Calculated properties

With r²SCAN and r²SCAN+rVV10, we obtain for triclinic F12PdSb2 (space group P-1, No. 2) a highest polar LO phonon frequency of 718 cm^-1. Calculations on hexagonal GaLa3MnS7 (space group P63, No. 173) with r2SCAN meta-GGA yield an averaged La self-IFC of 110 N/m, an averaged Mn self-IFC of 73 N/m, an averaged Ga self-IFC of 190 N/m and an averaged S self-IFC of 107 N/m. Calculations on tetragonal Cu4S4Zr (space group I-42m, No. 121) with r2SCAN meta-GGA yield a wavenumber of the most intense Raman band of 417 cm^-1, a Raman peak area percent (strongest line) of 37, a Raman efficiency dS/dΩ of the most intense line of 4000 ×10⁻⁹ per cm per sr, a total Raman scattering efficiency of 11000 ×10⁻⁹ per cm per sr and an orientationally averaged clamped-ion permittivity of 8.10. With r²SCAN with spin–orbit coupling, we obtain for cubic CsPbCl3 (space group Pm-3m) an intrinsic electron or hole concentration at 600 K of 2e+14 per cm³ and an intrinsic electron or hole concentration at 900 K of 1.3e+16 per cm³. With r2SCAN meta-GGA, we obtain for orthorhombic LiO3Sb (space group Pnna, No. 52) a first-neighbor distance r(Li–O) of 1.94 Å and a first-neighbor distance r(Sb–O) of 1.97 Å. With r2SCAN meta-GGA, we obtain for hexagonal MgO (space group P63mc, No. 186) a vibrational Helmholtz free energy at 50 K of 76 meV per atom, a vibrational Helmholtz free energy at 100 K of 75 meV per atom, a vibrational Helmholtz free energy at 200 K of 70 meV per atom, a vibrational Helmholtz free energy at 298 K of 58 meV per atom, a vibrational Helmholtz free energy at 600 K of -12 meV per atom and a vibrational Helmholtz free energy at 1000 K of -159 meV per atom. With r2SCAN meta-GGA, we obtain for monoclinic Cu2GdO4 (space group C2/c, No. 15) (for T = 600 K) a third-order force as a percentage of the second-order force for classical thermal displacements of 24, a percentage contribution of four-phonon processes to the scattering of heat-carrying phonons of 6 and a percent of lattice heat conduction due to interband phonon tunneling of 6. With r2SCAN meta-GGA, we obtain for orthorhombic AgCKO3 (space group Ibca, No. 73) a mean phonon frequency ⟨ω⟩ for K atoms of 137 cm^-1, a mean phonon frequency ⟨ω⟩ for Ag atoms of 107 cm^-1, a mean phonon frequency ⟨ω⟩ for C atoms of 987 cm^-1 and a mean phonon frequency ⟨ω⟩ for O atoms of 493 cm^-1.